Simulation summary

Crystal	Space group	System	Method	Remark	Energy of formation [eV]
rutile NiF$_{2}$	-	neutral interstitial H atom, F-rich case, periodic cell with 24 atoms	vdW-DF-cx	doubtful: it includes the strain energy of another functional's geometry	1.1
Sc2In2AlN5	R3m	neutral In-on-Al antisite, 40-atom cell, from the pure elements	PBE	doubtful: it includes the strain energy of another functional's geometry	3.4
In3Ga2As5	Cm	neutral Ga-on-In antisite (site 3 of 3), 30-atom cell, from the pure elements	PBE	-	-0.2
tetragonal TiCuAl$_{4}$	I$\bar{4}$m2	neutral Ti vacancy, 24-atom host supercell, chemical potentials taken from the elemental phases	PBEsol	doubtful: it includes the strain energy of another functional's geometry	1.7
rhombohedral CdHgSSe	R3m	neutral S-on-Se antisite, 28-atom host supercell, chemical potentials taken from the elemental phases	r²SCAN	-	-0.1
rhombohedral NbMoAl$_{10}$	R$\bar{3}$	neutral Mo-on-Nb antisite, 48-atom host supercell, chemical potentials taken from the elemental phases	PBEsol	doubtful: it includes the strain energy of another functional's geometry	0.2
cubic NaCu$_{2}$	Fd$\bar{3}$m	neutral Cu vacancy, Cu-rich case, periodic cell with 48 atoms	r²SCAN	-	0.8
MgO	Fm-3m	neutral Mg vacancy, 32-atom cell, O-rich	LDA	doubtful: it includes the strain energy of another functional's geometry	3.0
gamma-Co$_{2}$SiO$_{4}$	-	neutral Si-on-Co antisite, 28-atom host supercell, chemical potentials taken from the elemental phases	r²SCAN	doubtful: it includes the strain energy of another functional's geometry	-2.1
AlB2-type HfB$_{2}$	P6/mmm	neutral interstitial H atom, Hf-rich case, periodic cell with 24 atoms	PBE	doubtful: it includes the strain energy of another functional's geometry	1.9
rhombohedral CoNiSi$_{4}$	R$\bar{3}$m	neutral Co vacancy, 24-atom host supercell, chemical potentials taken from the elemental phases	r²SCAN	doubtful: it includes the strain energy of another functional's geometry	3.2
Ta2Nb2C3	R3m	neutral C vacancy (next to 6 Ta), 28-atom cell, from the pure elements	MACE-MPA-0 (machine-learned potential)	-	1.4
trigonal Mo$_{4}$SSe$_{7}$	P3m1	neutral Mo vacancy (site 1 of 4), 36-atom host supercell, chemical potentials taken from the elemental phases	PET-OMat-S+D3(BJ) (machine-learned potential)	-	5.2
B2 TiRu	Pm-3m	neutral Ru vacancy, 32-atom cell, Ti-rich	LDA	doubtful: it includes the strain energy of another functional's geometry	1.7
tetragonal WMoCuAl$_{5}$	P4/mmm	neutral Cu-on-Mo antisite, 32-atom host supercell, chemical potentials taken from the elemental phases	PBE	-	1.2
trigonal NbMo$_{3}$S$_{5}$Se$_{3}$	P3m1	neutral Se vacancy (site 1 of 3), 36-atom host supercell, chemical potentials taken from the elemental phases	PBE+D3(BJ)	-	3.0
tetragonal WPt	P4/mmm	neutral Pt vacancy, W-rich case, periodic cell with 32 atoms	LAK	doubtful: it includes the strain energy of another functional's geometry	2.3
W$_{2}$MoS$_{5}$Se	-	neutral W vacancy (next to 5 S and 1 Se) in a sheet, 27-atom host supercell, chemical potentials taken from the elemental phases	PBE	-	6.4
rhombohedral Sr$_{3}$CaSi$_{8}$	R32	neutral Si vacancy (site 1 of 2), 24-atom host supercell, chemical potentials taken from the elemental phases	r²SCAN	-	1.2
GaAlB4N6	Cm	neutral N vacancy (site 6 of 6), 36-atom cell, from the pure elements	r2SCAN+D3(BJ)-ATM	-	5.4
hexagonal CsVBr$_{3}$	P6$_{3}$/mmc	neutral Br vacancy, 30-atom host supercell, chemical potentials taken from the elemental phases	PBE	not the ground state; doubtful: it includes the strain energy of another functional's geometry	3.5
ilmenite-type ZnTiO$_{3}$	R$\bar{3}$	neutral native O interstitial, 40-atom host supercell, chemical potentials taken from the elemental phases	revTPSS	doubtful: it includes the strain energy of another functional's geometry	1.9
trigonal MgCd$_{2}$ZnS$_{4}$	P3m1	neutral Zn vacancy, in-plane strain: +0.5% biaxial, plane: (0001), cell size: 32 atoms, μ$_{i}$ = μ$_{i}$(pure element)	PBEsol	-	4.0
tetragonal MgCu$_{2}$SnTe$_{4}$	I$\bar{4}$	neutral Cu vacancy (site 2 of 2), 32-atom host supercell, chemical potentials taken from the elemental phases	PBE	-	0.5
monoclinic Na$_{5}$ReO$_{6}$	C2/m	neutral O vacancy (site 1 of 2), 36-atom host supercell, chemical potentials taken from the elemental phases	MACE-MPA-0+D3(BJ) (machine-learned potential)	-	3.9
monoclinic Sc$_{7}$AlN$_{8}$	C2/m	neutral N vacancy (site 2 of 4), 32-atom host supercell, chemical potentials taken from the elemental phases	r²SCAN	doubtful: it includes the strain energy of another functional's geometry	3.7
trigonal Ag$_{5}$Pb$_{2}$O$_{6}$	P$\bar{3}$1m	neutral Ag-on-Pb antisite, 26-atom host supercell, chemical potentials taken from the elemental phases	r²SCAN	-	3.0
cubic CsRbSnCl$_{6}$	F$\bar{4}$3m	neutral Cs-on-Rb antisite, 36-atom host supercell, chemical potentials taken from the elemental phases	LDA	-	-0.3
monoclinic TaNbP$_{2}$	Cm	neutral P vacancy (site 4 of 6), 36-atom host supercell, chemical potentials taken from the elemental phases	PET-OMAD-S (machine-learned potential)	-	4.3
tetradymite-type Sb2SeTe2	R-3m	neutral Se interstitial, under +2% of biaxial strain in the (0001) plane, 35-atom cell, from the pure elements	PET-OMat-S+D3(BJ) (machine-learned potential)	-	1.7
Bi5SbTe6	P3m1	neutral Te vacancy (site 6 of 6), 36-atom cell, from the pure elements	revPBE+D3(BJ)	doubtful: it includes the strain energy of another functional's geometry	2.3
trigonal W$_{4}$Se$_{7}$Te	P3m1	neutral W vacancy (site 2 of 4), 36-atom host supercell, chemical potentials taken from the elemental phases	PBE+D3(BJ)	-	4.9